First-principles data

- orthorhombic bismuth tantalate: r²SCAN bulk modulus 105 GPa
- CuTa2 in #140: r²SCAN+rVV10 bulk modulus 218 GPa
- BiGa8As7 in #216: r²SCAN bulk modulus 67 GPa
- dicobalt silicide in #62: r²SCAN bulk modulus 237 GPa
- ScCa2O3 in #71: r²SCAN bulk modulus 138 GPa
- Al6Sr4O12Te sodalite: r²SCAN bulk modulus 87 GPa
- GeTe2O6 in #14: r²SCAN bulk modulus 39 GPa
- indium monoxide in #139: r²SCAN bulk modulus 96 GPa